DFT results

the reaction Rh(acac)3* → Rh(acac)2* + acac* on Rh(111) precovered with 2.5 CH3 per nm² (1.57 nm² cell, acac: acetylacetonate) was studied in rev-vdW-DF2 (remark: the layer rearranges into a higher form than its reference, and a lower one may exist; the search may have missed a lower arrangement of the layer; DFT didn't follow the whole path; the saddle is mainly another motion than the bond's breaking), where its Rh-O distance in the transition state (breaking bond) equals 2.76 Å, its magnitude of the transition state's imaginary frequency (rigid slab) equals 86 cm-1, its net Bader charge on the adsorbate in the transition state equals -1.02 e and its zero-point correction to the forward barrier equals -0.08 eV.